DFT results

Within WC, the V_Li^{×} defect (site 1 of 3) in monoclinic TaLi5O5 [#12] (33-atom cell, from the pure elements) (remark: doubtful: it includes the strain energy of another functional's geometry) is found to have a defect formation energy of 4.9 eV.
The V_N^{×} defect (site 1 of 3) in monoclinic ordered Hf0.6Zr0.4N [#12] (30-atom cell, from the pure elements) was studied in rev-vdW-DF2 (remark: doubtful: it includes the strain energy of another functional's geometry), where its defect formation energy equals 3.7 eV.
Within DFT-PBEsol, the Ti_Pt^{×} defect in half-Heusler PtTiGe (48-atom cell, from the pure elements) is found to have a defect formation energy of 4.5 eV.
The V_Te^{×} defect (3-fold site) in rhombohedral antimony(III) telluride [#166] (under +3% of biaxial strain in the (0001) plane, 35-atom cell, Te-rich) was studied in PBEsol+D3(BJ) (remark: doubtful: it includes the strain energy of another functional's geometry), where its defect formation energy equals 2.1 eV.
Within SevenNet-l3i5 (machine-learned potential), the V_La^{×} defect in orthorhombic lanthanum cuprate (28-atom cell, from the pure elements) is found to have a defect formation energy of 8.4 eV.
The N_i^{×} defect in titanium mononitride (32-atom cell, Ti-rich) was studied in DFT-PBEsol, where its defect formation energy equals 8.6 eV.
The V_Cu^{×} defect in MoSi2-type CuHf2 [#139] (27-atom cell, Cu-rich) was studied in SevenNet-0 (machine-learned potential), where its defect formation energy equals 1.2 eV.
A neutral Se-on-Te antisite (6-fold site) in a sheet of Sc2SeTe2 (35-atom cell, from the pure elements) was studied in PET-OMat-S (machine-learned potential), where its defect formation energy equals -0.6 eV.